Calculated properties

Calculations on the (11-20) surface of hexagonal Ba2PdCuP2 (barium palladium copper phosphide) (space group P-6m2) (t_film = 6.2 Å) with r²SCAN yield a surface energy σ of 0.8 J m-2.